Calculated properties

Q: What does PBEsol+D3(BJ) give for a substitutional silicon impurity at the arsenic site (next to 3 Se) in As2SSe2 [P-1, triclinic] (site fraction 1/12) (remark: doubtful: it includes the strain energy of another functional's geometry)?
A: The substitution energy is -0.2 eV.

Q: What does HSE06 hybrid DFT give for a substitutional ruthenium impurity at the platinum site (11-fold site) in diplatinum silicide [P31m, trigonal] (site fraction 1/18) (remark: doubtful: it includes the strain energy of another functional's geometry)?
A: The substitution energy is 0.8 eV.

Q: What does SevenNet-0 (machine-learned potential) give for Be substituting for Si (site 1 of 2) in kyanite (Al2SiO5) [P-1] (1 in 4)?
A: The substitution energy is 5.3 eV.

Task: estimate the PET-MAD-S 1.6 (machine-learned potential) result for Ta substituting for Ti (site 2 of 2) in Ti3SnC [C2/m] (1 in 18) (remark: doubtful).
Answer: substitution energy 0.7 eV

Task: estimate the WC result for a substitutional chlorine impurity at the tellurium site in In4BiTe2 [I41/amd, tetragonal] (site fraction 1/8) (remark: doubtful: it includes the strain energy of another functional's geometry).
Answer: substitution energy -0.6 eV

Q: What does HSE06 hybrid DFT give for a substitutional antimony impurity at the niobium site in cubic double perovskite strontium aluminum niobate (site fraction 1/4) (remark: doubtful: it includes the strain energy of another functional's geometry)?
A: The substitution energy is 5.2 eV.

Q: What does r2SCAN meta-GGA give for a substitutional copper impurity at the magnesium site in BaCa2Mg [P4/mmm, tetragonal] (site fraction 1/8)?
A: The substitution energy is 0.5 eV.

Task: estimate the PET-OMat-S+D3(BJ) (machine-learned potential) result for a substitutional hafnium impurity at the tin site in ZrSnS2Se2 [P-3m1, trigonal] (site fraction 1/4).
Answer: substitution energy -3.0 eV

Task: estimate the r2SCAN meta-GGA result for K substituting for Y in AlB2-type YB2 [P6/mmm] (1 in 8).
Answer: substitution energy 5.3 eV

Q: What does WC give for Ru substituting for Co in CoNiSi4 [Pmmn] (1 in 4) (remark: doubtful: it includes the strain energy of another functional's geometry)?
A: The substitution energy is 0.9 eV.

Q: What does r2SCAN+SOC give for a substitutional germanium impurity at the indium site in La6In2NO [Fm-3m, cubic] (site fraction 1/8) (remark: doubtful: it includes the strain energy of another functional's geometry)?
A: The substitution energy is 0.0 eV.

Task: estimate the r2SCAN meta-GGA result for P substituting for N in theta-TaN [P-6m2] (1 in 18).
Answer: substitution energy 3.1 eV

Task: estimate the DFT (PBEsol) result for a substitutional arsenic impurity at the silicon site (site 2 of 2) in Pt10GeSi4 [P-1, triclinic] (site fraction 1/8).
Answer: substitution energy 1.8 eV

Q: What does SCAN give for a substitutional bromine impurity at the selenium site (site 1 of 2) in Pb7S2Se3Te2 [P-1, triclinic] (site fraction 1/6) (remark: doubtful: it includes the strain energy of another functional's geometry)?
A: The substitution energy is 0.0 eV.

Q: What does r2SCAN meta-GGA give for a substitutional chlorine impurity at the boron site in platinum monoboride [R-3m, rhombohedral] (site fraction 1/14)?
A: The substitution energy is 3.5 eV.

Task: estimate the HSE06 hybrid DFT result for a substitutional nickel impurity at the lead site in alpha-lead(II) oxide [P4/nmm, tetragonal] (site fraction 1/16) (remark: doubtful: it includes the strain energy of another functional's geometry).
Answer: substitution energy 0.0 eV